According to r²SCAN+rVV10, Mo_n (n = 6) on an α-cristobalite SiO2(101) slab with 4.9 surface Si-H bonds per nm² (remark: this method missed its lab check; reactions weren't searched for, so a lower one may exist) has a ΔE (surface-bond-breaking vs lowest-energy intact configuration) of -3.39 eV.